DFT results

When the silicon–tantalum complex (Si_Zr–Ta_Zr) in m-ZrO2 (charge 0, spin 1/2, about C1 symmetry, nucleus: O with 1 Si at 1.67 Å and 2 Zr at 2.12 to 2.20 Å, 1.67 Å from the atom with the most spin) is calculated with PBEsol on HSE06 geometries (remark: this charge is never the stable one), the isotropic ¹⁷O hyperfine constant A_iso is -44.9 MHz, the uniaxial hyperfine constant b of the oxygen-17 nucleus (A∥ = a + 2b) is -8.69 MHz, the nuclear quadrupole coupling constant of ¹⁷O is -2.63 MHz and the net unpaired spin inside the atomic Voronoi polyhedron is 0.055 electrons. We ran PBEsol on HSE06 geometries on a zirconium dopant on a lanthanum site in A-La2O3 (charge 0, spin 1/2, about Cs symmetry, nucleus: O with 1 Zr at 2.17 Å and 3 La at 2.47 to 2.59 Å, 2.17 Å from the atom with the most spin) (remark: this charge is never the stable one) and found that its isotropic ¹⁷O hyperfine constant A_iso is -9.80 MHz, its uniaxial hyperfine constant b of the oxygen-17 nucleus (A∥ = a + 2b) is -1.22 MHz, its nuclear quadrupole coupling constant of ¹⁷O is -0.68 MHz and its net unpaired spin inside the atomic Voronoi polyhedron is 0.017 electrons. We ran HSE on the indium–copper complex (In_Hf–Cu_i) in baddeleyite-type HfO2 (charge +1, spin 1/2, about C1 symmetry, nucleus: O with 1 Cu at 1.93 Å and 3 Hf at 2.15 to 2.21 Å, 1.93 Å from the atom with the most spin) and found that its isotropic ¹⁷O hyperfine constant A_iso is -40.5 MHz, its uniaxial hyperfine constant b of the oxygen-17 nucleus (A∥ = a + 2b) is -15.8 MHz, its nuclear quadrupole coupling constant of ¹⁷O is -3.13 MHz, its η is 0.88, its net unpaired spin inside the atomic Voronoi polyhedron is 0.086 electrons and its net s-electron spin within the atom's projector augmented-wave sphere is 0.005 electrons. We ran HSE on La on Hf's site next to interstitial H in HfSiO4 (I41/amd) (charge -1, spin 1/2, about C1 symmetry, nucleus: O with 1 Si at 1.64 Å and 2 Hf at 2.12 to 2.20 Å, 2.14 Å from the atom with the most spin) (remark: this charge is never the stable one) and found that its isotropic ¹⁷O hyperfine constant A_iso is -26.3 MHz, its uniaxial hyperfine constant b of the oxygen-17 nucleus (A∥ = a + 2b) is -8.16 MHz, its nuclear quadrupole coupling constant of ¹⁷O is 2.84 MHz, its η is 0.83, its net unpaired spin inside the atomic Voronoi polyhedron is 0.044 electrons and its net s-electron spin within the atom's projector augmented-wave sphere is 0.003 electrons. We ran r2SCAN on HSE06 geometries on the aluminum–calcium complex (Al_Ga–Ca_Ga) in monoclinic Ga2O3 (charge +1, spin 1, on the Ga site with 6 O at a mean 2.00 Å and the Ga site with 6 O at a mean 2.00 Å, about C1 symmetry, nucleus: O with 1 Ga at 1.92 Å, 1 Al at 1.96 Å and 1 Ca at 2.31 Å, 3.71 Å from the atom with the most spin) (remark: in a test radical the isotropic part was over 25% off the all-electron value) and found that its isotropic ¹⁷O hyperfine constant A_iso is -43.4 MHz and its uniaxial hyperfine constant b of the oxygen-17 nucleus (A∥ = a + 2b) is -52.8 MHz. When Mg on Hf's site next to Si on Hf's site in HfZrO4 (Pc) (polar orthorhombic phase, Hf and Zr in alternate (001) planes, charge -1, spin 1/2, about C1 symmetry, nucleus: O with 1 Si at 1.60 Å and 1 Zr at 2.20 Å, 2.72 Å from the atom with the most spin) is calculated with HSE (remark: this charge is never the stable one), the isotropic ¹⁷O hyperfine constant A_iso is -9.23 MHz, the uniaxial hyperfine constant b of the oxygen-17 nucleus (A∥ = a + 2b) is -7.00 MHz, the nuclear quadrupole coupling constant of ¹⁷O is -4.32 MHz, the η is 0.21, the net unpaired spin inside the atomic Voronoi polyhedron is 0.038 electrons and the net s-electron spin within the atom's projector augmented-wave sphere is 0.001 electrons. When a vacancy of Ge next to a vacancy of O in alpha-quartz GeO2 (P3121) (charge +1, spin 1/2, about C1 symmetry, nucleus: O with 1 O at 1.45 Å and 1 Ge at 1.81 Å, part of the defect, 2.82 Å from the atom with the most spin) is calculated with PBEsol on HSE06 geometries, the isotropic ¹⁷O hyperfine constant A_iso is -15.8 MHz, the uniaxial hyperfine constant b of the oxygen-17 nucleus (A∥ = a + 2b) is -16.6 MHz, the nuclear quadrupole coupling constant of ¹⁷O is -16.4 MHz and the net unpaired spin inside the atomic Voronoi polyhedron is 0.098 electrons. When the fluorine–magnesium complex (F_O–Mg_Al) in alpha-Al2O3 (R-3c) (charge -1, spin 1/2, about C1 symmetry, nucleus: O with 4 Al at 1.86 to 1.99 Å, 1.9 Å from the atom with the most spin) is calculated with DD-PBE0 on HSE06 geometries (remark: this charge is never the stable one), the isotropic ¹⁷O hyperfine constant A_iso is -62.8 MHz, the uniaxial hyperfine constant b of the oxygen-17 nucleus (A∥ = a + 2b) is -3.24 MHz, the nuclear quadrupole coupling constant of ¹⁷O is 2.41 MHz and the net unpaired spin inside the atomic Voronoi polyhedron is 0.029 electrons. When a manganese dopant on a magnesium site in MgO (charge +1, spin 2, about D4h symmetry, nucleus: O with 5 Mg at 2.08 to 2.10 Å and 1 Mn at 2.16 Å, 2.16 Å from the atom with the most spin, mean of 2 alike) is calculated with HSE, the isotropic ¹⁷O hyperfine constant A_iso is -13.4 MHz, the uniaxial hyperfine constant b of the oxygen-17 nucleus (A∥ = a + 2b) is -2.55 MHz, the nuclear quadrupole coupling constant of ¹⁷O is -0.58 MHz, the η is 0.00, the net unpaired spin inside the atomic Voronoi polyhedron is 0.081 electrons and the net s-electron spin within the atom's projector augmented-wave sphere is 0.006 electrons. When interstitial nitrogen in ZnO (charge 0, spin 1/2, about Cs symmetry, nucleus: O with 4 Zn at 1.95 to 1.99 Å, 3.75 Å from the atom with the most spin, mean of 2 alike) is calculated with HSE, the isotropic ¹⁷O hyperfine constant A_iso is -3.44 MHz, the uniaxial hyperfine constant b of the oxygen-17 nucleus (A∥ = a + 2b) is -1.01 MHz, the nuclear quadrupole coupling constant of ¹⁷O is 1.28 MHz, the η is 0.22, the net unpaired spin inside the atomic Voronoi polyhedron is 0.005 electrons and the site-projected net spin of p character (PAW sphere) is 0.004 electrons. We ran PBEsol on HSE06 geometries on Ge on Y's site next to interstitial O in cubic Y2O3 (Ia-3) (charge +2, spin 1/2, on the Y site with 6 O at a mean 2.28 Å, about C1 symmetry, nucleus: O with 1 O at 1.44 Å and 3 Y at 2.25 to 2.39 Å, 3.45 Å from the atom with the most spin) and found that its isotropic ¹⁷O hyperfine constant A_iso is -1.96 MHz, its uniaxial hyperfine constant b of the oxygen-17 nucleus (A∥ = a + 2b) is -11.6 MHz, its nuclear quadrupole coupling constant of ¹⁷O is -17.3 MHz and its net unpaired spin inside the atomic Voronoi polyhedron is 0.065 electrons. We ran HSE on the fluorine–vacancy complex (F_O–V_Zr) in zircon (ZrSiO4) (charge 0, spin 1/2, about C1 symmetry, nucleus: O with 1 Si at 1.61 Å and 2 Zr at 2.14 to 2.28 Å, 2.71 Å from the atom with the most spin) (remark: this charge is never the stable one) and found that its isotropic ¹⁷O hyperfine constant A_iso is -1.08 MHz, its uniaxial hyperfine constant b of the oxygen-17 nucleus (A∥ = a + 2b) is -4.25 MHz, its net unpaired spin inside the atomic Voronoi polyhedron is 0.021 electrons and its site-projected net spin of p character (PAW sphere) is 0.020 electrons. When a bismuth dopant on a silicon site in quartz (SiO2) (P3221) (charge 0, spin 1/2, about C1 symmetry, nucleus: O with 2 Si at 1.59 to 1.60 Å, 2.54 Å from the atom with the most spin) is calculated with r2SCAN on HSE06 geometries (remark: in a test radical the isotropic part was over 25% off the all-electron value), the isotropic ¹⁷O hyperfine constant A_iso is -10.2 MHz and the uniaxial hyperfine constant b of the oxygen-17 nucleus (A∥ = a + 2b) is -2.78 MHz. We ran r2SCAN on HSE06 geometries on O on N's site next to Si on B's site in BN (F-43m) (charge +1, spin 1/2, about Cs symmetry, nucleus: O with 2 B at 1.51 Å and 1 Si at 1.66 Å, part of the defect, 2.09 Å from the atom with the most spin) (remark: this charge is never the stable one; in a test radical the isotropic part was over 25% off the all-electron value) and found that its isotropic ¹⁷O hyperfine constant A_iso is -258 MHz and its uniaxial hyperfine constant b of the oxygen-17 nucleus (A∥ = a + 2b) is -17.2 MHz.